## Mo(110) with one threefold-site O atom per two top-layer Mo atoms (2×1 periodicity), Cl atom (bonded to 3 Mo of the surface) of reacted MoOCl4 (split into Cl3MoO (on Mo and O) and Cl (on Mo)), surface coverage 0.89 nm⁻²
r²SCAN+rVV10 results
remark: other products may be lower
shortest bond length Cl-Mo (to the surface): 2.47 Å
longest bond length Cl-Mo (to the surface): 2.63 Å
height above the adsorbate-free surface's top heavy atom: 0.9 Å